According to SG4, Ag3Zn2Al in Cmmm has a density of states within about 0.2 eV of the Fermi level of 0.205 states/eV per atom.

At the r2SCAN+SOC level, CScSnZr in P-3m1 shows a density of states within about 0.2 eV of the Fermi level of 0.422 states/eV per atom.

According to optB88-vdW, Co2RuSi2 in I4/mmm (+2% biaxial strain parallel to (001)) has a density of states within about 0.2 eV of the Fermi level of 1.209 states/eV per atom, a spin polarisation near the Fermi level of -23.25 % and a largest spin moment on one atom of 0.431 μB.

At the r²SCAN level, Ag4Mg3Sc in P4/mmm shows a density of states within about 0.2 eV of the Fermi level of 0.438 states/eV per atom.

At the HSE06 level, NiRh5 in P-6m2 shows a density of states within about 0.2 eV of the Fermi level of 0.635 states/eV per atom, a spin polarisation near the Fermi level of -18.68 % and a largest spin moment on one atom of 1.457 μB.

At the r²SCAN level, Al2CuNi3Ti2 in P-4m2 shows a density of states within about 0.2 eV of the Fermi level of 0.679 states/eV per atom.

According to BEEF-vdW, Hf2SSe2Te in P3m1 ([11-20] axis strained uniaxially by +0.75%) has a density of states within about 0.2 eV of the Fermi level of 0.221 states/eV per atom, an energy relative to the unstrained cell of 0.325 meV/atom and a uniaxial stress, positive in tension of 0.628 GPa.

According to revTPSS, SbTe5 in P2/m (+1% biaxial strain in the (001) plane) has a density of states within about 0.2 eV of the Fermi level of 0.471 states/eV per atom.

According to vdW-DF3-opt1, AlMgPb2Y in P3m1 has a density of states within about 0.2 eV of the Fermi level of 0.205 states/eV per atom.

At the MN15-L level, Ag2TeY2 in P-6m2 shows a density of states within about 0.2 eV of the Fermi level of 0.948 states/eV per atom.

At the GGA-PBEsol level, Cu2PdZr2 in I4/mmm shows a density of states within about 0.2 eV of the Fermi level of 0.838 states/eV per atom, a shear modulus (Hill average) of 26.29 GPa, a Young's modulus (Hill average) of 74.10 GPa, an elastic constant C11 of 140.2 GPa, an elastic constant C12 of 128.6 GPa and an elastic constant C13 of 147.2 GPa.

At the vdW-DF-C09 level, Al4Cr3Fe in P4/mmm (remark: not the ground state) shows a density of states within about 0.2 eV of the Fermi level of 0.771 states/eV per atom, a spin polarisation near the Fermi level of -37.13 % and a largest spin moment on one atom of 2.586 μB.

According to SCAN, Mg3Cu2In in P4/mmm (+1.5% biaxial strain in the (001) plane) has a density of states within about 0.2 eV of the Fermi level of 0.288 states/eV per atom.

At the MN15-L level, NbVCN in P-6m2 shows a density of states within about 0.2 eV of the Fermi level of 0.406 states/eV per atom, a spin polarisation near the Fermi level of 3.04 % and a largest spin moment on one atom of 1.059 μB.

At the WC level, half-Heusler MgPtSn shows a density of states within about 0.2 eV of the Fermi level of 0.430 states/eV per atom and a mean Fermi velocity of 9.621 10⁵ m/s.

According to PBEsol+D3, Au3Cu5 in Cmmm has a density of states within about 0.2 eV of the Fermi level of 0.270 states/eV per atom.

According to HSE06, ZrSi2-type hafnium disilicide (+0.5% biaxial strain parallel to (010)) has a density of states within about 0.2 eV of the Fermi level of 0.242 states/eV per atom, an energy relative to the unstrained cell of 0.838 meV/atom and a mean in-plane stress, positive in tension of 1.526 GPa.

At the r²SCAN level, Ba2S3Y in P-3m1 shows a density of states within about 0.2 eV of the Fermi level of 0.294 states/eV per atom, a Drude plasma energy (mean over directions) of 3.046 eV, a Drude plasma energy (in the basal plane) of 3.530 eV, a Drude plasma energy (along c) of 1.705 eV, a resistivity times mean free path, ρλ (mean over directions) of 32.42 10⁻¹⁶ Ω m² and a resistivity times mean free path, ρλ (in the basal plane) of 24.40 10⁻¹⁶ Ω m².

According to vdW-DF-cx, AlTiZnGa in Pmmm has a density of states within about 0.2 eV of the Fermi level of 0.290 states/eV per atom and a mean Fermi velocity of 6.521 10⁵ m/s.

At the LDA level, GaInTe in P3m1 ([0001] axis strained uniaxially by +1%) shows a density of states within about 0.2 eV of the Fermi level of 0.328 states/eV per atom, a mean Fermi velocity of 8.074 10⁵ m/s, an energy relative to the unstrained cell of 0.189 meV/atom and a uniaxial stress, positive in tension of 0.288 GPa.

At the r2SCAN+SOC level, BGaNSb in Pmc2_1 shows a density of states within about 0.2 eV of the Fermi level of 0.201 states/eV per atom.

According to LAK, N3NbTi2 in I4/mmm has a density of states within about 0.2 eV of the Fermi level of 0.427 states/eV per atom.

At the vdW-DF-cx level, V2Fe in Fddd shows a density of states within about 0.2 eV of the Fermi level of 0.901 states/eV per atom.

According to HSE06, CN3RuW3 in P-6m2 (lattice parameters set to NbW3CN3 values) has a density of states within about 0.2 eV of the Fermi level of 0.462 states/eV per atom.

At the HISS level, Al2Ni in P2_1/m shows a density of states within about 0.2 eV of the Fermi level of 0.299 states/eV per atom.

At the r2SCAN+D3(BJ)-ATM level, TiZn in P4/nmm (lattice parameters set to TiAg values) shows a density of states within about 0.2 eV of the Fermi level of 0.857 states/eV per atom.

At the GGA-PBEsol level, NbW in Fd-3m shows a density of states within about 0.2 eV of the Fermi level of 0.620 states/eV per atom and a mean Fermi velocity of 7.637 10⁵ m/s.

According to LDA, RuB (ruthenium monoboride) in Immm has a density of states within about 0.2 eV of the Fermi level of 0.310 states/eV per atom and a mean Fermi velocity of 6.149 10⁵ m/s.

At the GGA-PBEsol level, AsErOZn in R-3m (lattice parameters set to LaZnAsO values) (remark: doubtful) shows a density of states within about 0.2 eV of the Fermi level of 1.828 states/eV per atom.

According to r2SCAN+rVV10, ZrTiTe4 in P2/m (+1.8% shear strain between [010] and [100]) (remark: doubtful) has a density of states within about 0.2 eV of the Fermi level of 0.306 states/eV per atom.

According to HSEsol, CSi5 in P3m1 (P = 2 GPa) has a density of states within about 0.2 eV of the Fermi level of 0.037 states/eV per atom.

At the r2SCAN+SOC level, CaGePt in Imm2 shows a density of states within about 0.2 eV of the Fermi level of 0.332 states/eV per atom.